formula & system & functional & remark & total binding energy of the two coadsorbed reactants relative to the free molecules and surface (negative if bound) [eV] & relative energy of the separated products (separated reactants = 0) [eV] & reaction energy from separated reactants to adsorbed products [eV] \\
\hline
amorphous SiO$_2$ with 1.4 × 10¹⁴ free OH groups/cm² & etch step (*O)2SiF2 + HF(g) + H2O(g) → (*O)SiF3 + *OH + H2O(g) (HF breaking the Si-O back bond, with H2O as the proton's relay; once the site has reacted with 1 HF), fourfold-coordinated Si, initially 1.58/1.58 Å from its F neighbors and 1.59/1.60 Å from its O neighbors, 1.60 Å bond dissociates, 1.45 nm² simulation cell & HSE06-D3(BJ)//r2SCAN+rVV10 with a ωB97M-V cluster correction & not checked against measurements; one patch of a glass that a learned potential made; one site of one small amorphous model; the surface is metastable, as it has a lower form & -1.10 & -0.35 & -1.51 \\